{"formula": "Ti4IrBi2", "sg": "I4/mcm", "xc": "DFT (r2SCAN)", "volume [Å³ per atom]": 20.5}
{"formula": "La2PtCuGe2", "sg": "P-6m2", "xc": "DFT (r2SCAN)", "mean Bader basin volume (La) [Å³]": 22.2, "mean Bader basin volume (Pt) [Å³]": 25.8, "mean Bader basin volume (Cu) [Å³]": 18.6, "mean Bader basin volume (Ge) [Å³]": 23.6}
{"formula": "SnTe5", "sg": "P2/m", "xc": "r2SCAN+rVV10", "colour CIELAB (L*)": 89, "colour CIELAB (a*)": -2, "colour CIELAB (b*)": -1, "colour CIELAB (C*)": 2}
{"formula": "AuSn4Te2Se", "sg": "P2/m", "xc": "r2SCAN+rVV10", "field gradient Vzz (Se) [×10²¹ V/m²]": -3.24, "field gradient's asymmetry (Se)": 0.27}